- InGa2N3 (P3m1, no. 156), +2.4% (0001) biaxial strain, out-of-plane dimension fixed: HSE06 calculated direct gap Eg,dir 1.411 eV
- SnZrI6 (R-3, no. 148): HSE06 ρ_calc 4.845 g/cm3, average nearest-neighbor distance ⟨dNN⟩ 2.901 Å, lattice parameter a 7.519 Å, c 20.40 Å, mean bond length between the I site and its 2 nearest neighbours 3.025 Å